formula & case & method & remark & isotropic component of the germanium-73 hyperfine tensor [MHz] & ⁷³Ge anisotropic hf coupling A_aniso (A∥ = A_iso + 2A_aniso) [MHz] \\
\hline
diamond-cubic germanium & substitutional indium atom adjacent to a substitutional nitrogen atom (In_Ge–N_Ge), at the measured lattice, charge -1, spin 1/2, about C3v symmetry, nucleus: Ge with 4 Ge at 2.45 to 2.46 Å, 9.72 Å from the atom with the most spin, mean of 3 alike & DD-PBE0 on HSE06 geometries & the cell is far too small for this state; sensitive to the k-mesh; rough, as it's sensitive to the k-mesh; the isotropic part lacks core polarization & -8.09 & -0.15 \\
hexagonal germanium dioxide & hafnium atom occupying a germanium lattice site adjacent to a nitrogen atom occupying an oxygen lattice site (Hf_Ge–N_O), charge +1, spin 1, about C1 symmetry, nucleus: Ge with 3 O at 1.73 Å and 1 N at 1.90 Å, 1.9 Å from the atom with the most spin & DD-PBE0 on HSE06 geometries & the isotropic part lacks core polarization & 17.0 & 0.63 \\